Computed values

Crystal; Space group; Method; Remark; Result
uranium digermanide; #65; r²SCAN; metallic, and in good metals electrons carry most of the heat; "B/G 1.44; speed of sound (longitudinal) 3.96 km s⁻¹; vt 2.38 km s⁻¹; mean sound velocity vm 2.63 km s⁻¹; θD 283 K; κ_min 0.63 W/m-K"
AuCa₂Na₃O₆; #12; r²SCAN; -; "avg. Bader vol. (Na) 8.4 Å^3; avg. Bader vol. (Ca) 11.4 Å^3; avg. Bader vol. (Au) 12.7 Å^3; avg. Bader vol. (O) 15.5 Å^3"
MoSeTe₃W; #187; r2SCAN shifted to the HSE06 gap + spin-orbit coupling; -; "index of refraction at 589 nm for light polarized perpendicular to the c-axis 4.61; real part of the refractive index for E ∥ c at 589 nm 3.80"
CMnSc₂Sn; #123; r²SCAN; -; modulus of the Mn atomic spin moment with SO coupling 3.35 μ_B
Ba₄HfO₆; #167; r²SCAN; -; "effective mass of conduction electrons within the a–b plane 3.8 m_0; electron effective mass me* along the c direction 2.6 m_0"
AuFr₃Po; #176; r2SCAN+rVV10; -; "mean atoms-in-molecules (AIM) charge on Fr 0.69 e; mean atoms-in-molecules (AIM) charge on Au -0.68 e; mean atoms-in-molecules (AIM) charge on Po -1.39 e"
Na2SmSbS4; P2/m; r²SCAN; -; splitting of the top two valence bands 1.39 eV
F₁₆H₄MgSb₂; #2; r2SCAN+rVV10; -; "electron density-of-states effective mass 0.90 m_0; Nc at 300 K 2.1e+19 per cm³; gap to the next-higher conduction band 0.73 eV; valence-band hole effective mass 25 m_0; hole density-of-states effective mass 25 m_0; valence band effective density of states Nv at 300 K 3.2e+21 per cm³"